Computed values

[r2SCAN meta-GGA] HfZrTiZn in P4mm, no. 99: n(Hf 5d) per atom summed over filled states = 3.1, band center ε_5d − EF of occupied Hf states = -1.52 eV, n(Zr 4d) per atom summed over filled states = 3.3, band center ε_4d − EF of occupied Zr states = -1.49 eV, n(Ti 3d) per atom summed over filled states = 3.0, band center ε_3d − EF of occupied Ti states = -1.35 eV
[r2SCAN meta-GGA] LaCuAl2Si in I4mm, no. 107: n(Al 3p) per atom summed over filled states = 2.1, band center ε_3p − EF of occupied Al states = -3.68 eV, n(Si 3p) per atom summed over filled states = 2.9, band center ε_3p − EF of occupied Si states = -3.42 eV
[r²SCAN+rVV10] AgTeSe2 in P4/mmm, no. 123: n(Ag 4d) per atom summed over filled states = 9.8, band center ε_4d − EF of occupied Ag states = -3.71 eV, n(Te 5s) per atom summed over filled states = 1.9, band center ε_5s − EF of occupied Te states = -11.73 eV, n(Te 5p) per atom summed over filled states = 3.6, band center ε_5p − EF of occupied Te states = -3.96 eV
[r2SCAN meta-GGA] Zn4P6N12Se in I-43m, no. 217: n(Se 4p) per atom summed over filled states = 5.2, selenium 4p band centre (filled states only, valence band top at zero) = -1.48 eV
[r2SCAN meta-GGA] LiSr2PtO6 in P21/c: n(Pt 5d) per atom summed over filled states = 6.8, band center ε_5d − EF of occupied Pt states = -5.99 eV, n(O 2p) per atom summed over filled states = 5.0, band center ε_2p − EF of occupied O states = -2.13 eV
[r2SCAN meta-GGA] Sr5SiO4Br6 in C2/c, no. 15: n(Si 3p) per atom summed over filled states = 0.9, silicon 3p band centre (filled states only, valence band top at zero) = -3.38 eV, n(O 2p) per atom summed over filled states = 5.3, oxygen 2p band centre (filled states only, valence band top at zero) = -1.78 eV, n(Br 4p) per atom summed over filled states = 5.7, bromine 4p band centre (filled states only, valence band top at zero) = -1.38 eV
[r²SCAN+rVV10] C2H6Te2 in C2/c: n(C 2p) per atom summed over filled states = 3.5, carbon 2p band centre (filled states only, valence band top at zero) = -5.29 eV, n(H 1s) per atom summed over filled states = 0.6, hydrogen 1s band centre (filled states only, valence band top at zero) = -5.74 eV, n(Te 5s) per atom summed over filled states = 1.8, tellurium 5s band centre (filled states only, valence band top at zero) = -10.49 eV
[r2SCAN meta-GGA] Sr3Pt8Sn in R3m: n(Pt 5d) per atom summed over filled states = 9.1, band center ε_5d − EF of occupied Pt states = -3.18 eV, n(Sn 5s) per atom summed over filled states = 1.7, band center ε_5s − EF of occupied Sn states = -7.09 eV, n(Sn 5p) per atom summed over filled states = 2.5, band center ε_5p − EF of occupied Sn states = -3.89 eV
[r2SCAN meta-GGA] ZrTi2Ni2Pd2As4 in Pm, no. 6: n(Zr 4d) per atom summed over filled states = 3.1, band center ε_4d − EF of occupied Zr states = -3.02 eV, n(Ti 3d) per atom summed over filled states = 2.9, band center ε_3d − EF of occupied Ti states = -2.26 eV, n(Ni 3d) per atom summed over filled states = 8.9, band center ε_3d − EF of occupied Ni states = -2.30 eV
[r2SCAN meta-GGA] Bi2CuTaO6 in P21/c, no. 14: n(Ta 5d) per atom summed over filled states = 2.4, tantalum 5d band centre (filled states only, valence band top at zero) = -5.48 eV, n(O 2p) per atom summed over filled states = 5.0, oxygen 2p band centre (filled states only, valence band top at zero) = -4.29 eV
[r2SCAN meta-GGA] Y2Zn3 in Immm, no. 71: n(Y 4d) per atom summed over filled states = 2.5, band center ε_4d − EF of occupied Y states = -1.57 eV, n(Zn 3d) per atom summed over filled states = 9.9, band center ε_3d − EF of occupied Zn states = -7.29 eV
[r2SCAN meta-GGA] SrCa3Ag4 in P4/mmm, no. 123: n(Ag 4d) per atom summed over filled states = 9.9, band center ε_4d − EF of occupied Ag states = -5.02 eV
[r2SCAN meta-GGA] MgGaAlGe in R3m, no. 160: n(Ge 4s) per atom summed over filled states = 1.4, band center ε_4s − EF of occupied Ge states = -8.17 eV, n(Ge 4p) per atom summed over filled states = 3.2, band center ε_4p − EF of occupied Ge states = -2.88 eV
[r²SCAN+rVV10] C4H10Cl4MoO2 in Cc, no. 9: n(O 2p) per atom summed over filled states = 4.2, oxygen 2p band centre (filled states only, valence band top at zero) = -5.73 eV, n(Cl 3p) per atom summed over filled states = 5.4, chlorine 3p band centre (filled states only, valence band top at zero) = -3.01 eV
[r2SCAN meta-GGA] ScFe6Si6 in P6/mmm, no. 191: n(Sc 3d) per atom summed over filled states = 2.1, band center ε_3d − EF of occupied Sc states = -2.82 eV, n(Fe 3d) per atom summed over filled states = 6.9, band center ε_3d − EF of occupied Fe states = -2.97 eV, n(Si 3p) per atom summed over filled states = 3.0, band center ε_3p − EF of occupied Si states = -4.48 eV
[r²SCAN+U] Ba3La2Cr2Ti3O15 in Cmmm, no. 65: n(Cr 3d) per atom summed over filled states = 4.1, chromium 3d band centre (filled states only, valence band top at zero) = -2.30 eV, n(Ti 3d) per atom summed over filled states = 1.9, titanium 3d band centre (filled states only, valence band top at zero) = -3.98 eV, n(O 2p) per atom summed over filled states = 5.0, oxygen 2p band centre (filled states only, valence band top at zero) = -3.01 eV
[r2SCAN meta-GGA] BiPtO3 in P21/m, no. 11: n(Bi 6s) per atom summed over filled states = 1.8, bismuth 6s band centre (filled states only, valence band top at zero) = -9.46 eV, n(Bi 6p) per atom summed over filled states = 1.4, bismuth 6p band centre (filled states only, valence band top at zero) = -4.74 eV, n(Pt 5d) per atom summed over filled states = 8.0, platinum 5d band centre (filled states only, valence band top at zero) = -3.43 eV
[r2SCAN meta-GGA] Ba2IrPtZn6 in Fm-3m, no. 225: n(Zn 3d) per atom summed over filled states = 10, band center ε_3d − EF of occupied Zn states = -7.09 eV
[r2SCAN meta-GGA] Fe5Te4 in C2/m, no. 12: n(Fe 3d) per atom summed over filled states = 6.7, band center ε_3d − EF of occupied Fe states = -2.76 eV, n(Te 5s) per atom summed over filled states = 1.9, band center ε_5s − EF of occupied Te states = -11.74 eV, n(Te 5p) per atom summed over filled states = 4.5, band center ε_5p − EF of occupied Te states = -3.45 eV
[r2SCAN meta-GGA] Y3Ni in Pnma: n(Y 4d) per atom summed over filled states = 2.1, band center ε_4d − EF of occupied Y states = -1.29 eV, n(Ni 3d) per atom summed over filled states = 8.9, band center ε_3d − EF of occupied Ni states = -2.04 eV
[r²SCAN+rVV10] C10H9IO2S in P-1, no. 2: n(C 2p) per atom summed over filled states = 2.8, carbon 2p band centre (filled states only, valence band top at zero) = -4.99 eV, n(H 1s) per atom summed over filled states = 0.7, hydrogen 1s band centre (filled states only, valence band top at zero) = -5.66 eV, n(O 2p) per atom summed over filled states = 4.5, oxygen 2p band centre (filled states only, valence band top at zero) = -4.05 eV
[r2SCAN meta-GGA] Bi3(O2)(PO4)3 in C2: n(O 2p) per atom summed over filled states = 4.8, oxygen 2p band centre (filled states only, valence band top at zero) = -3.00 eV
[r2SCAN meta-GGA] Ba8SrB6N12 in Pm-3m, no. 221: n(Ba 5p) per atom summed over filled states = 6.0, barium 5p band centre (filled states only, valence band top at zero) = -11.92 eV, n(B 2p) per atom summed over filled states = 1.6, boron 2p band centre (filled states only, valence band top at zero) = -2.85 eV, n(N 2p) per atom summed over filled states = 4.5, nitrogen 2p band centre (filled states only, valence band top at zero) = -2.08 eV
[r2SCAN meta-GGA] Zr2Fe12As7 in Pm, no. 6: n(As 4p) per atom summed over filled states = 4.0, band center ε_4p − EF of occupied As states = -5.05 eV